Calculated properties

Calculations on Nb3Pd (Pm-3n) with OFR2 yield a formation enthalpy of -0.16 eV/atom.